Calculated properties

ωB97M-V/SMD//B3LYP-D4 with no outer waters run on the aqueous conversion of [Zn(C3H6NO2)(H2O)4]⁺ (octahedral, singlet, ligand bound by 1 amine N and 1 carboxyl O) to [Zn(C3H6NO2)(H2O)5]⁺ (octahedral, singlet, ligand bound by 1 amine N), balanced by liquid water; ligand, in any protonation state: β-alaninate (remark: not checked against measurements) finished: standard Gibbs energy change at 25 °C = 30.7 kJ/mol
r²SCAN-D4/SMD//B3LYP-D4 with no outer waters run on aqueous conversion of [Bi(C2H6O7P2)(H2O)6]⁺ (dodecahedral, singlet, ligand bound by 2 phosphoryl O, protonated at alcohol O and phosphoryl O ×2) to [Bi(C2H6O7P2)(H2O)5]⁺ (pentagonal bipyramidal, singlet, ligand bound by 2 phosphoryl O, protonated at alcohol O and phosphoryl O ×2), balanced by liquid water; ligand, in any protonation state: 1-hydroxyethane-1,1-diphosphonate (remark: not checked against measurements) finished: standard Gibbs energy change at 25 °C = -6.8 kJ/mol